Simulation summary

formula, system, method, remark, energy change ΔE [meV Å⁻²]
1L-ZrSe₂ on polar 1L-In₂S₃ (α-In₂Se₃ type), "1×1 on 1×1 cells, the polar layer strained to fit, as the polar layer's dipole switches from away from ZrSe2 to toward it", rev-vdW-DF2, "not checked against measurements; rough, as the gap is nearly or fully closed; sensitive to the choice of valence shells", 0.90
ML SnS₂ atop polar ML CuGaP₂Se₆, "√3×√3 on 1×1 cells, rotated by 30°, the polar layer strained to fit, as the polar layer's dipole switches from away from SnS2 to toward it", HSE06-D3(BJ) on r²SCAN+rVV10 geometries, "not checked against measurements; probably too large, from the D3 term", -2.79
monolayer H-WTe₂ on a polar α-In₂Se₃-type Ga₂S₃ monolayer, "1×1 on 1×1 cells, the polar layer strained to fit, as the polar layer's dipole switches from away from H-WTe2 to toward it", rev-vdW-DF2, "not checked against measurements; rough, as the gap is nearly or fully closed; sensitive to the choice of valence shells", 1.97
1L-SnSe₂ on polar 1L-In₂Te₃ (α-In₂Se₃ type), "2×2 on √3×√3 cells, rotated by 30°, the polar layer strained to fit, as the polar layer's dipole switches from away from SnSe2 to toward it", optB86b-vdW, "not checked against measurements; rough, as the gap is nearly or fully closed; sensitive to the choice of valence shells", 0.38